Calculated properties

interstitial H near the interface of orthorhombic Hf0.5Zr0.5O2(100) on amorphous SiO2, 2.8 Å into the amorphous SiO2 from interface 2, bonded to 1 O at charge +1, bonded to 1 Si + 1 Zr at charge -1
functional: HSE06 hybrid DFT
remark: one site in one model; its depth differs with its charge; this method missed its lab check
E_t − E_V (+1/-1, o-Hf0.5Zr0.5O2): 3.72 eV
transition level below conduction band of orthorhombic Hf0.5Zr0.5O2 (+1/-1): 1.85 eV
thermodynamic charge-state transition energy (+1/-1) measured from the valence band top of amorphous SiO2: 4.23 eV
separation between the amorphous SiO2 conduction-band edge and the +1/-1 trap level, E_C − E_t: 3.24 eV